First-principles data

crystal, symmetry, system, theory, result, lab value
orthorhombic strontium iodide (SrI2), Pnma, -, r2SCAN+rVV10, volumetric mass density 4.12 g/cm3, SrI2 (Pbca): density = 4.55 g/cm³
rhombohedral ordered SbI1.5Cl1.5, R3, -, r2SCAN+D4, volumetric mass density 3.78 g/cm3, -
orthorhombic Re2Pt, Pnma, -, r2SCAN, volumetric mass density 21.44 g/cm3; energy relative to the most stable decomposition products 80 meV/atom; cohesion energy 6.98 eV/atom; density of states at the Fermi level 0.61 per eV per atom, -
YbAl2, Fd-3m, -, r2SCAN, volumetric mass density 6.29 g/cm3; energy relative to the most stable decomposition products -58 meV/atom; cohesion energy 3.56 eV/atom; density of states at the Fermi level 0.82 per eV per atom, density = 6.168 g/cm³ (X-ray density)
Cd7Te6I2, P-4m2, -, r2SCAN+rVV10, volumetric mass density 5.56 g/cm3; energy relative to the most stable decomposition products 9 meV/atom; cohesion energy 2.36 eV/atom, -
monoclinic Bi3O2SCl3, Pm, -, r2SCAN+rVV10, volumetric mass density 6.88 g/cm3; cohesion energy 3.49 eV/atom, -
orthorhombic LiN, Pmmm, -, r2SCAN, volumetric mass density 1.91 g/cm3; energy relative to the most stable decomposition products -44 meV/atom; density of states at the Fermi level 0.20 per eV per atom, -
orthorhombic HfSb, Cmcm, -, r2SCAN, volumetric mass density 10.87 g/cm3; energy relative to the most stable decomposition products -95 meV/atom; cohesion energy 5.08 eV/atom; density of states at the Fermi level 0.57 per eV per atom, -
monoclinic KSn2Se4, Cm, -, r2SCAN+rVV10, volumetric mass density 4.35 g/cm3; energy relative to the most stable decomposition products 17 meV/atom; cohesion energy 3.37 eV/atom, "KSn2Se4 (monoclinic): density = 4.38 g/cm³ (single crystal, calculated from X-ray cell)"
ScPd3H4, Pm-3m, -, r2SCAN, volumetric mass density 8.32 g/cm3; energy relative to the most stable decomposition products 133 meV/atom; cohesion energy 3.53 eV/atom; density of states at the Fermi level 0.25 per eV per atom, -
monoclinic antimony(III) fluoride (SbF3), P2_1/m, -, r2SCAN+rVV10, volumetric mass density 4.87 g/cm3; energy relative to the most stable decomposition products 7 meV/atom; cohesion energy 3.87 eV/atom, "SbF3 (Ama2): cohesive energy = 3.66 eV per atom (heats of formation); SbF3 (orthorhombic, Ama2): density = 4.379 g/cm³ (294 K)"
cubic Pd4HgPb7, P-43m, -, r2SCAN, volumetric mass density 11.44 g/cm3; energy relative to the most stable decomposition products 20 meV/atom; cohesion energy 3.25 eV/atom; density of states at the Fermi level 0.40 per eV per atom, -
monoclinic CaBiO2Cl, P2_1/m, -, r2SCAN, volumetric mass density 5.31 g/cm3; energy relative to the most stable decomposition products -63 meV/atom; cohesion energy 4.50 eV/atom, -
orthorhombic NaCuHfSeS2, Cmcm, -, r2SCAN, volumetric mass density 5.53 g/cm3; energy relative to the most stable decomposition products 16 meV/atom; cohesion energy 4.63 eV/atom, -
In3SBr7, P3m1, -, r2SCAN+rVV10, volumetric mass density 4.86 g/cm3; energy relative to the most stable decomposition products 12 meV/atom; cohesion energy 2.90 eV/atom, -
orthorhombic NaLiZnBr4, Pna2_1, -, r2SCAN+rVV10, volumetric mass density 3.40 g/cm3; cohesion energy 2.89 eV/atom, -
trigonal SiPCl, P3m1, -, r2SCAN+rVV10, volumetric mass density 2.32 g/cm3; energy relative to the most stable decomposition products 17 meV/atom; cohesion energy 3.93 eV/atom, -
monoclinic antimonyl chloride (SbOCl), P2_1/c, -, r2SCAN, volumetric mass density 4.17 g/cm3; energy relative to the most stable decomposition products -16 meV/atom; cohesion energy 3.52 eV/atom, density = 4.31 g/cm³ (directly measured density)
orthorhombic Sr2IrAl, Amm2, -, r2SCAN, volumetric mass density 5.59 g/cm3; energy relative to the most stable decomposition products 146 meV/atom; cohesion energy 3.95 eV/atom; density of states at the Fermi level 0.46 per eV per atom, -
trigonal CaZn2As2, P-3m1, -, r2SCAN, volumetric mass density 5.12 g/cm3; energy relative to the most stable decomposition products -95 meV/atom; cohesion energy 2.96 eV/atom, "density = 5.06 g/cm³ (CaAl2Si2 type, X-ray density, X-ray diffraction)"
Pd2AuCdTl2, Cmmm, no spin, r2SCAN, volumetric mass density 11.71 g/cm3; cohesion energy 3.00 eV/atom; density of states at the Fermi level 0.54 per eV per atom, -
half-Heusler LiMgSb, -, -, r2SCAN, volumetric mass density 3.48 g/cm3; energy relative to the most stable decomposition products -85 meV/atom; cohesion energy 2.65 eV/atom, -
tetragonal BaMgTe2, I4/mcm, -, r2SCAN+rVV10, volumetric mass density 5.25 g/cm3; energy relative to the most stable decomposition products 51 meV/atom; cohesion energy 3.79 eV/atom, -
BaAlGe, P-6m2, -, r2SCAN, volumetric mass density 4.61 g/cm3; energy relative to the most stable decomposition products -22 meV/atom; cohesion energy 3.74 eV/atom; density of states at the Fermi level 0.46 per eV per atom, -